Computed values

Compound & Method & Calculated band gap [eV] \\
\hline
anti-Ruddlesden–Popper Ca₄As₂O & PBEsol & 1.1 \\